compound	symmetry	case	theory	remark	result
elemental ruthenium	P63/mmc	freestanding 0.21 nm thick membrane with (0001) surface orientation, made, thickness 1 ML, temperature 300 K, current direction [1-100]	r²SCAN	not checked against measurements; magnetic here, unlike the bulk, perhaps spuriously	Sharvin conductance per width G_Sh/W at a Fermi-level offset of -0.2 eV 7.91 G₀/nm; Sharvin conductance per width G_Sh/W at a Fermi-level offset of -0.1 eV 8.00 G₀/nm; Sharvin conductance per width G_Sh/W at a Fermi-level offset of +0.1 eV 8.13 G₀/nm; Sharvin conductance per width G_Sh/W at a Fermi-level offset of +0.2 eV 8.16 G₀/nm
zirconium trialuminide	Pm-3m	random distribution of zirconium vacancies, c = 5.8/100 per lattice site, or 23% relative to Zr sites only	GGA-PBEsol	-	crystallographic density D_x 3.80 g/cc; (V − V_perfect)/V_perfect at equal number of lattice sites (uncertainty ≥ 0.5 pp) -2.4 %
Si DB with three C nearest neighbours near the interface of SiO2/4H-SiC, polar faces	-	0.8 Å into the 4H-SiC from interface 1, the Si face, (0001), of 4H-SiC against SiO2, total charge 0, reaction: Si-H + HF → Si-F + H2	HSE06 + transition-state theory with a kT/h prefactor	one path at one site in one model; not checked against measurements	base-10 logarithm of the zero-point-corrected forward rate in s⁻¹ at 125 °C -4.6; base-10 logarithm of the zero-point-corrected forward rate in s⁻¹ at 400 °C 2.8; log10(k_rev/s⁻¹) with zero-point energy correction at 125 °C -13.0; log10(k_rev/s⁻¹) with zero-point energy correction at 400 °C -2.2
Pt(OH)2(H2O)4²⁺ (aq)	-	S = 0 state in an octahedral environment	B3LYP-D4/C-PCM with 12 explicit outer waters	-	average platinum–hydroxide bond distance 1.982 Å; mean Pt–O(H2O) bond length 2.048 Å; avg. no. of H-bonds donated to outer H₂O 10; mean count of accepted hydrogen bonds from outer-sphere water 4.3
gaseous Fe(PF3)3	-	-	ωB97M-V//PBE0-D3(BJ)	-	energy of the broken-symmetry singlet relative to the triplet 64.8 kJ/mol
the aqueous cleavage of the Al-O bond of AlF2(H2O)-OAl(OH)2(H2O) (a cluster model of Al2O3) by HF	-	3 further explicit waters, etchant at 1 mol/L, a path on which the metal first binds the new group	ωB97M-V/SMD//B3LYP-D4	this method missed its lab check; the metal has fewer neighbors than in many solids, so may react far more easily than its film; the metal may hold too few waters; ωB97M-V's barriers on metals are below measured ones; forms with a further bridge, which can be much lower, were left out	gas-phase electronic contribution to the activation free energy at 25 °C 50.2 kJ/mol; ΔΔG‡_solv (continuum model, 25 °C) -28.5 kJ/mol; ΔZPE term of the free-energy barrier ΔG‡ at 25 °C 0.3 kJ/mol; thermal enthalpy contribution to ΔG‡ at 25 °C -3.7 kJ/mol; −TΔS‡ at 25 °C 8.3 kJ/mol
amorphous Al2O3 film on amorphous In3GaZn2O8	-	O atom (bonded to 2 Ga at 1.79 to 2.01 Å and 1 Zn at 1.95 Å; 3.5 Å from the defect's centre; 1.5 Å into the amorphous In3GaZn2O8 from the interface) at an O vacancy (charge +2; 0.1 Å into the amorphous In3GaZn2O8 from the interface) in a stack	HSE06	one small model of the interface; includes a wider rearrangement of the stack; atoms move off their sites	q_O (IAO, ground state) -0.91 e
adsorbate-free Cu(100) surface	-	ordered monolayer of the alkyne C14H26 (R-C≡CH → RCC* + ½ H2, R = dodecyl), packing density 3.94 molecules/nm², 1 per supercell	r2SCAN+rVV10 on rev-vdW-DF2 geometries	not checked against measurements	SAM formation energy per molecule vs the unfunctionalized surface and gas-phase precursor (negative if exothermic) -2.40 eV; work function of the bare surface 4.69 eV